Calculated properties

r²SCAN predicts that hexagonal PaHfMoRe3 [#186] has a net magnetic moment of 0.00 μB/atom.
r²SCAN predicts that MnFe3Al4 [I4/mmm] has a volume of 12.8 Å³/atom.
RPBE predicts that a (0001)-oriented surface of rhombohedral iridium(III) fluoride [#167] (remark: relaxed again to a volume 16% larger than its try's) has an adsorption energy of H by RPBE of -0.88 eV.
r²SCAN+rVV10 gives rhombohedral Mg3HgSe3S [#160] a formation energy of -1.17 eV/atom.
r²SCAN gives orthorhombic NbFeSn [#62] a shear modulus of 58 GPa and a Young's modulus of 152 GPa.
r²SCAN predicts that the (210) surface of BaAu4In4 [P42/nmc] has a work function of 3.88 eV.
r²SCAN gives the (010) surface of HoPdGa2 [Cmcm] a work function of 3.50 eV.
r²SCAN+rVV10 gives monoclinic Na3LuBi2Te6 [#12] a shear modulus of 20 GPa and a Young's modulus of 51 GPa.
r²SCAN predicts that a (10-17)-oriented surface of hexagonal Zr5CN4 [#194] has a surface energy of 2.26 J/m2.
r²SCAN gives tetragonal BeTeO4 [#82] a net magnetic moment of 0.00 μB/atom.
r²SCAN predicts that Al3BO6 [Pnma] has a volume of 8.3 Å³/atom.
r²SCAN gives SrAgAlGe2 [I-4m2] a density of 5.71 g/cm³, an energy above competing phases of 67 meV/atom, a cohesive energy of 3.56 eV/atom and a states at Fermi level of 0.41 per eV per atom.